orthorhombic tridymite (SiO2) [C2221], (110) surface, 13.0 Å film
functional: GGA-PBEsol
surface formation energy: 1.7 J m⁻²
experiment: SiO2 (phase not stated): mean surface energy = 0.287 J/m² (surface free energy in vacuo)

RbLuSe2 [R-3m], (11-20) surface, 6.2 Å film
functional: MACE-MPA-0 (machine-learned potential)
surface formation energy: 0.6 J m⁻²

PbSnS2 [Pmc21], (110) surface, 14.8 Å film
functional: GGA-PBE
surface formation energy: 0.2 J m⁻²

AgMg (110) surface [Pm-3m], 11.4 Å thick film
functional: r2SCAN+D3(BJ)
remark: doubtful: it includes the strain energy of another functional's geometry
surface formation energy: 1.2 J m⁻²

Ga₃AsSb₂ (100) surface [Imm2], 6.3 Å thick film
functional: WC
remark: doubtful: it includes the strain energy of another functional's geometry
surface formation energy: 0.6 J m⁻²

Co₂CaP₂ (100) surface [I4/mmm], 5.8 Å thick film
functional: PET-OMat-S (machine-learned potential)
surface formation energy: 1.2 J m⁻²

Rh₃Si₂ (0001) surface [P-3m1], 20.2 Å thick film
functional: optB88-vdW
remark: doubtful: it includes the strain energy of another functional's geometry
surface formation energy: 1.9 J m⁻²

SnSi4C2Ge3 [Cm], (010) surface, 3.6 Å film
functional: PET-OMAD-S (machine-learned potential)
surface formation energy: 1.0 J m⁻²

w-BN (11-20) surface, 5.1 Å thick film
functional: GGA-PBE
remark: doubtful: it includes the strain energy of another functional's geometry
surface formation energy: 2.1 J m⁻²

Cd₂SeTe (11-20) surface [R3m], 6.7 Å thick film
functional: PBE+D3
remark: doubtful: it includes the strain energy of another functional's geometry
surface formation energy: 0.4 J m⁻²

Ti₂CN (10-10) surface [R-3m], 3.5 Å thick film
functional: rev-vdW-DF2
remark: doubtful: it includes the strain energy of another functional's geometry
surface formation energy: 3.1 J m⁻²

Ni₂PtFe₃ (100) surface [Cmmm], 3.7 Å thick film
functional: SevenNet-0 (machine-learned potential)
surface formation energy: 1.8 J m⁻²

Ga₃NAs₂ (11-20) surface [P3m1], 5.6 Å thick film
functional: LDA
surface formation energy: 0.6 J m⁻²

cubic CdS (110) surface [F-43m], 6.2 Å thick film
functional: r²SCAN
surface formation energy: 0.5 J m⁻²

zinc-blende ZnS [F-43m], (110) surface, 3.9 Å film
functional: GGA-PBE
surface formation energy: 0.3 J m⁻²

Ge2SiC [P3m1], (11-20) surface, 3.5 Å film
functional: GGA-PBEsol
surface formation energy: 0.6 J m⁻²